{"formula": "Sn5Pb2Si3", "sg": "Imm2", "xc": "HSE06", "remark": "doubtful: it includes the strain energy of another functional's geometry", "enthalpy of formation [eV atom⁻¹]": 0.22}
{"formula": "AuTlI4", "sg": "#12", "xc": "SCAN", "remark": "doubtful: it includes the strain energy of another functional's geometry", "enthalpy of formation [eV atom⁻¹]": -0.48}